When monoclinic ordered PbSi0.5Ge0.5O4 (#6) is calculated with DFT (LDA), the average nearest-neighbor distance around Si (CN = 6) is 1.843 Å and the average nearest-neighbor distance around Ge (CN = 6) is 1.919 Å.

We ran DFT-PBE on orthorhombic ordered Sn0.375Si0.125Ge0.5 (#38) and found that its average nearest-neighbor distance around Si (CN = 6) is 2.892 Å.

When Sn2SiGeO8 (Immm) is calculated with DFT-PBE, the average nearest-neighbor distance around Si (CN = 6) is 1.841 Å.

We ran DFT-PBE on triclinic ordered Sn0.25Si0.25Ge0.5O2 (#2) and found that its average nearest-neighbor distance around Si (CN = 6) is 1.834 Å.

When monoclinic ZnSiO3 (#12) is calculated with DFT-PBE, the average nearest-neighbor distance around Si (CN = 6) is 1.838 Å.

We ran DFT (r2SCAN) on SnSiO4 (Pnc2) and found that its average nearest-neighbor distance around Si (CN = 6) is 1.852 Å.

When monoclinic ordered Ge0.5Si0.5O2 (#14) is calculated with DFT-PBE, the average nearest-neighbor distance around Si (CN = 6) is 1.812 Å.

When Sn4SiGe3O16 (Immm) is calculated with DFT-PBEsol, the average nearest-neighbor distance around Si (CN = 6) is 1.836 Å.

We ran DFT-PBE on orthorhombic ordered NiSi0.5Ge0.5 (#26) and found that its average nearest-neighbor distance around Si (CN = 6) is 2.396 Å.

We ran DFT (r2SCAN) on orthorhombic Nb6SiC2N3 (#38) and found that its average nearest-neighbor distance around Si (CN = 6) is 2.469 Å.

We ran DFT-PBEsol on monoclinic ordered Ge0.25Si0.75O2 (#10) and found that its average nearest-neighbor distance around Si (CN = 6) is 1.792 Å.